{"formula": "Ga₃Cr", "sg": "P4₂/mnm", "case": "neutral Cr monovacancy, 32-atom supercell, Ga-rich conditions", "xc": "r²SCAN+rVV10", "formation energy [eV]": 1.68}
{"formula": "AlIn₃As₂Sb₂(112̄0) slab", "sg": "P3m1", "case": "10.9 Å thick film", "xc": "DFT-HSE06", "theoretical smallest direct gap [eV]": 1.319}
{"formula": "Pd₆TaTe", "sg": "P4/mmm", "case": "neutral Pd monovacancy (next to 8 Pd and 4 Te), 32-site supercell, all Δμ = 0 relative to the elemental phases", "xc": "DFT-PBEsol", "formation energy [eV]": 0.62}
{"formula": "HfTiSi", "sg": "Pnma", "xc": "DFT-HSE06", "remark": "doubtful: it includes the strain energy of another functional's geometry", "formation energy [eV/atom]": -0.77}